Calculated properties

compound; space group; case; method; result
Dy2NiAs2; P63/mmc; -; isotropic Eliashberg theory in r2SCAN; Tc from the isotropic Eliashberg equations using r2SCAN with any SOC correction applied 0.0 K
La4BiSe3; R-3m; spin-orbit: if heavy; Eliashberg theory (on r2SCAN's linear response, with PBEsol's spin-orbit correction); "Tc from the isotropic Eliashberg equations using r2SCAN with any SOC correction applied 0.0 K; r2SCAN superconducting critical temperature from the anisotropic Eliashberg equations with any spin–orbit coupling (SOC) correction applied 0.1 K; electron-phonon interaction constant λ 0.37; Allen–Dynes logarithmic average frequency 11.2 meV; r2SCAN electronic specific heat coefficient γ, including any spin-orbit correction 13.03 mJ/(mol K²); electron–phonon coupling constant times mean square phonon energy (r2SCAN, including any spin–orbit correction) 58 meV²"
Y2Zr2N3; R-3m; spin-orbit: if heavy; isotropic Eliashberg theory in r2SCAN; Tc from the isotropic Eliashberg equations using r2SCAN with any SOC correction applied 5.4 K
Zr3AlN; Cmcm; -; isotropic Eliashberg theory in r2SCAN; Tc from the isotropic Eliashberg equations using r2SCAN with any SOC correction applied 0.3 K
TiIn3; I4/mmm; -; isotropic Eliashberg theory in r2SCAN; Tc from the isotropic Eliashberg equations using r2SCAN with any SOC correction applied 0.0 K
Ni2Zn3Ge; Fd-3m; -; isotropic Eliashberg theory in r2SCAN; Tc from the isotropic Eliashberg equations using r2SCAN with any SOC correction applied 0.0 K
CaCu4P2; P21/c; spin-orbit: if heavy; isotropic Eliashberg theory in r2SCAN; Tc from the isotropic Eliashberg equations using r2SCAN with any SOC correction applied 0.0 K
LaZn2; Imma; -; isotropic Eliashberg theory in r2SCAN; Tc from the isotropic Eliashberg equations using r2SCAN with any SOC correction applied 6.1 K
Mg2In7; C2/m; spin-orbit: if heavy; isotropic Eliashberg theory in r2SCAN; Tc from the isotropic Eliashberg equations using r2SCAN with any SOC correction applied 2.5 K
Zr3InN; Cmcm; -; isotropic Eliashberg theory in r2SCAN; Tc from the isotropic Eliashberg equations using r2SCAN with any SOC correction applied 0.0 K
WGe2; I4/mmm; spin-orbit: if heavy; Eliashberg theory (on r2SCAN's linear response, with PBEsol's spin-orbit correction); "Tc from the isotropic Eliashberg equations using r2SCAN with any SOC correction applied 0.0 K; r2SCAN superconducting critical temperature from the anisotropic Eliashberg equations with any spin–orbit coupling (SOC) correction applied 0.0 K; electron-phonon interaction constant λ 0.20; logarithmic moment ω_log of the Eliashberg spectral function at the r2SCAN level, after any spin-orbit correction 17.3 meV; r2SCAN electronic specific heat coefficient γ, including any spin-orbit correction 1.47 mJ/(mol K²); electron–phonon coupling constant times mean square phonon energy (r2SCAN, including any spin–orbit correction) 74 meV²"
Y2Cu2Si3; Cmcm; spin-orbit: if heavy; isotropic Eliashberg theory in r2SCAN; Tc from the isotropic Eliashberg equations using r2SCAN with any SOC correction applied 0.0 K
CaAg10Zn2; Fmmm; -; isotropic Eliashberg theory in r2SCAN; Tc from the isotropic Eliashberg equations using r2SCAN with any SOC correction applied 0.0 K
Ti3PdC2; P63/mmc; -; isotropic Eliashberg theory in r2SCAN; Tc from the isotropic Eliashberg equations using r2SCAN with any SOC correction applied 2.5 K
La2Au3Al4Ge; P4mm; spin-orbit: if heavy; Eliashberg theory (on r2SCAN's linear response, with PBEsol's spin-orbit correction); "Tc from the isotropic Eliashberg equations using r2SCAN with any SOC correction applied 0.7 K; r2SCAN superconducting critical temperature from the anisotropic Eliashberg equations with any spin–orbit coupling (SOC) correction applied 0.9 K; electron-phonon interaction constant λ 0.477; Allen–Dynes logarithmic average frequency 13.3 meV; r2SCAN electronic specific heat coefficient γ, including any spin-orbit correction 14.08 mJ/(mol K²); London magnetic penetration depth of the defect-free crystal (r2SCAN plus any SOC correction) 64 nm"
V3GaC; Cmcm; -; isotropic Eliashberg theory in r2SCAN; Tc from the isotropic Eliashberg equations using r2SCAN with any SOC correction applied 1.8 K